Compound & Space group & System & Method & Remark & Result \\
\hline
the gas-phase reaction SnCl2(AsH3) → SnCl2 + AsH3 & - & - & a collision-limit estimate on ωB97M-V//PBE0-D3(BJ) & not checked against measurements; at the collision or kT/h limit & log₁₀ of the upper-bound high-pressure-limit rate coefficient in s⁻¹ at 300 °C 13.1 \\
gas-phase reaction SiH3(NMe2) → SiH2 + HNMe2 & - & - & PBE0-D3(BJ) & not checked against measurements; the saddle lies below the separated products & enthalpy of activation at 298 K (one step) 260.7 kJ mol⁻¹; ΔS^‡ for one step at 298 K, 1 bar 2 J/(mol K) \\
InGaZnO$_4$ in a low-density amorphous state at 4.75 g/cm³ & - & Zn atom (neighbours O at 1.80, 1.88 and 2.09 Å; nearest metal Ga at 2.83 Å; 2.53 Å from the defect) at an O vacancy (charge +2; the missing O was bonded to 1 In and 2 Zn; nearest metals In at 2.3 Å, Zn at 2.5 Å, Zn at 2.8 Å, Ga at 3.2 Å and Ga at 3.4 Å) & HSE06 on r2SCAN geometries & such values missed their lab check; a learned potential made the glass & C_Q (e²qQ/h) of ⁶⁷Zn -52.1 MHz; η (EFG) 0.68 \\
regular Si–O bond near the a-SiO$_2$/a-InGaZnO$_4$ interface (model 2) & - & 2.1 Å into the amorphous SiO2 from interface 1, total charge 0, reaction: Si-O + H2O → Si-OH + H-O & r2SCAN+rVV10 & one path at one site in one model; may include a change elsewhere in the stack; not checked against measurements & forward activation energy 1.69 eV; reverse barrier 1.14 eV; ΔE$_{rxn}$ 0.55 eV \\
Si(100)-(2×1), with one H on each dimer atom & - & surface Si atom (bonded to 3 Si, and to C of the adsorbate; 0.1 Å below the adsorbate-free surface's top heavy atom) beside reacted CF2 (turned into CHF2 (with H from the slab, on Si)), coverage 0.85 per nm² & r2SCAN on r2SCAN+rVV10 geometries & other products may be lower & initial-state Bader charge of Si (no core hole) 0.55 e; Bader charge of Si with the core hole (hole charge included) -0.71 e \\
pristine W(110) & - & intact adsorbed HCl, coverage 0.88 per nm² & r2SCAN on r2SCAN+rVV10 geometries & at best metastable, as a reacted form is lower & Φ_(surface+adsorbate) 4.44 eV \\
gas-phase reaction NiCl2(NHMe2) → NiCl2 + HNMe2 & - & - & PBE0-D3(BJ) & - & R(Ni-N_LG) in the reactant, LG = leaving group 2.024 Å; Wiberg-Mayer bond order to the leaving group (total) 0.34; k$_{rel}$ (relaxed force constant) of the bond undergoing dissociation 135 N/m; Σq_Bader over the atoms of the leaving ligand, reactant state 0.18 e; electronic dissociation energy to unrelaxed fragments 162 kJ mol⁻¹ \\
ferroelectric lithium tantalate & No. 161 & La at the Li position (LaLi) & HSE06 hybrid DFT & this charge state isn't settled & shortest La–O bond length, q = +2 2.25 Å; off-center displacement of La (charge state +2) 0.51 Å \\
sphalerite-type Ga$_{0.75}$Sc$_{0.25}$N with La occupying 12.5% of the cation sublattice & - & stress-free, one quasi-random Ga30Sc12La6N48 cell & r2SCAN+rVV10 & - & ECN of Ga 4.0; average bond distance of Ga to its bonded neighbors 1.973 Å; ECN of Sc 4.0; average bond distance of Sc to its bonded neighbors 2.084 Å; ECN of La 4.0; average bond distance of La to its bonded neighbors 2.352 Å \\
ZrO2 & P42/nmc & N on O's site & r2SCAN with HSE06 band edges & an unsure finite-size correction; the host's gap may be too narrow; this method missed its lab check & (+5/+4) transition level above the valence band 1.39 eV; (+5/+4) transition level below the conduction band 4.32 eV \\
amorphous indium gallium zinc oxide with an atomic ratio of In:Ga:Zn = 2:2:1 & - & O atom (bonded to 2 Ga and 1 Zn; 3.15 Å from the defect) at interstitial H (charge -1; as a hydroxyl; nearest metals In at 2.5 Å, Zn at 2.5 Å, In at 2.9 Å, Zn at 3.0 Å and In at 3.2 Å) & r2SCAN meta-GGA & such values missed their lab check; a learned potential made the glass; metals trap two of the electrons, and in HSE06 such forms are almost never as stable as charge +1; includes a lasting rearrangement of the glass & ¹⁷O quadrupole coupling constant (C_Q) 5.03 MHz; η (EFG) 0.85 \\
La-substituted, oxygen-deficient TiO$_2$ (α-PbO$_2$ type, 2 Ti replaced and 1 O removed per 12 f.u.) & - & lowest arrangement found, stress-free & DFT (PBEsol) & the same calculation in r2SCAN+rVV10 missed its lab check; the rutile cell is probably only metastable; the rutile cell is partly reconstructed; the rutile cell can't hold a distortion that may lower it; the α-PbO2-type cell is probably only metastable; the α-PbO2-type cell is partly reconstructed; these methods wrongly put other TiO2 phases below rutile; the α-PbO2-type cell's phonons weren't tested & total-energy difference (this phase minus rutile) -69.6 meV per formula unit \\
gas-phase reaction CHCCCH → CHCCC + H & - & - & ωB97M(2)//PBE0-D3(BJ) & - & reaction enthalpy at 298 K 559.4 kJ mol⁻¹ \\
bare Mo(110) & - & surface Mo atom (bonded to 10 Mo, and to C and O of the adsorbate; 0.1 Å above the adsorbate-free surface's top heavy atom) beside intact adsorbed acetic acid, coverage 0.89 per nm² & r2SCAN+rVV10 & - & shortest Mo–Mo bond 2.68 Å; maximum bond distance r$_{max}$(Mo–Mo) 3.23 Å; r(Mo_surf–C_ads) 2.16 Å; r(Mo_surf–O_ads) 2.33 Å \\
gas-phase dissociation InMe2(StBu) → InMe(StBu) + CH3 & - & - & ωB97M-V//ωB97X-D3(BJ) & not checked against measurements & bond strength (BDE, 0 K) 2.71 eV \\
gas-phase ion-pair formation e⁻ + NEt3 → CH3CHN(CH2CH3)2⁺ + H⁻ + e⁻ & - & parent molecule: triethylamine & PBE0-D3(BJ)//ωB97X-D3(BJ) & not checked against measurements & thermodynamic threshold (T = 0 K) 7.99 eV \\